First-principles data

| Compound | Symmetry | Case | Theory | Remark | Result |
|---|---|---|---|---|---|
| GaAs | F-43m | Ga on As's site at the Ga core of the perfect 60° dislocation, Burgers vector 1/2⟨110⟩, line along ⟨110⟩, glide plane (111), core structure: glide set, with a 5/7 ring and a single period, one defect per 16.0 Å of line | HSE06 on r2SCAN geometries | the same calculation in r2SCAN missed its lab check in Si | Eb to the dislocation (q = 0, Eb > 0 attractive) 1.35 eV |
| SiC | P63mc | interstitial Si at the C core of the Frank partial of vacancy type, 4H polytype, Burgers vector 1/4[0001], line along ⟨11-20⟩, fault plane (0001), lowest core structure found, one defect per 12.3 Å of line | HSE06 on r2SCAN geometries | the same calculation in r2SCAN missed its lab check in Si; may include the metastable core's own relaxation | binding energy to the dislocation (positive = attractive) at a Fermi level 0.74 eV above the VBM 6.60 eV; binding energy to the dislocation (positive = attractive) at a Fermi level 2.27 eV above the VBM 8.24 eV |
| AlN | P63mc | C on N's site at the perfect basal screw dislocation, Burgers vector 1/3⟨11-20⟩, line along ⟨11-20⟩, core structure: shuffle set, in the middle of a six-membered ring, one defect per 12.4 Å of line | dielectric-dependent r2SCAN hybrid on r2SCAN geometries | the same calculation in r2SCAN missed its lab check in Si | Eb to the dislocation (q = -1, Eb > 0 attractive) 0.76 eV |